Calculated properties

Task: estimate the DFT-PBEsol result for a MgCdZnO3(010) slab (space group No. 8) (8.3 Å thick film).
Answer: valence band maximum below the vacuum level 5.66 eV

Task: estimate the DFT-PBEsol result for the (100) surface of perovskite BaZrS3 (space group Pnma) (10.8 Å film).
Answer: valence band maximum below the vacuum level 5.77 eV

Task: estimate the PBE0@PBE result for the (11-20) surface of Zn2SeTe (space group R3m) (4.2 Å film).
Answer: valence band maximum below the vacuum level 6.63 eV

Q: What does HSE06@PBE give for an atomically thin sheet of AlGa3Se2S2 (remark: doubtful)?
A: The valence band maximum below the vacuum level is 6.30 eV.

Q: What does RPBE+D3 give for a sheet of MgSn3O4 (space group Amm2) (1 layer) (remark: doubtful)?
A: The valence band maximum below the vacuum level is 5.21 eV.

Q: What does DFT-PBE give for a rhombohedral lanthanum oxide fluoride(11-20) slab (space group No. 166) (4.0 Å thick film)?
A: The valence band maximum below the vacuum level is 4.96 eV.

Q: What does DFT-HSE06 give for a CsCl-type rubidium iodide(110) slab (space group No. 221) (15.4 Å thick film)?
A: The valence band maximum below the vacuum level is 5.62 eV.
Experiment gives RbI (Fm-3m) an ionisation energy of 7.12 eV (photoelectric threshold).

Task: estimate the PW91 result for a monoclinic hafnium dioxide(010) slab (5.2 Å thick film) (remark: doubtful: the cell's symmetry or starting geometry may have kept it from a lower structure).
Answer: valence band maximum below the vacuum level 3.98 eV

Q: What does PBE+D3 give for an atomically thin sheet of cadmium(II) chloride (space group No. 166) (3-layer)?
A: The valence band maximum below the vacuum level is 7.98 eV.

Task: estimate the DFT-PBE result for a thin (110)-oriented layer of indium(III) phosphide (roughly 8 Å in thickness, outermost P sites occupied by N).
Answer: valence band maximum below the vacuum level 4.83 eV

Q: What does optB88-vdW give for an atomically thin sheet of W2MoS6 (space group No. 8) (2-layer) (remark: doubtful)?
A: The valence band maximum below the vacuum level is 5.44 eV.

Q: What does DFT-PBE give for an ordered In0.5Ga0.5N(010) slab (space group No. 26) (17.7 Å thick film)?
A: The valence band maximum below the vacuum level is 5.10 eV.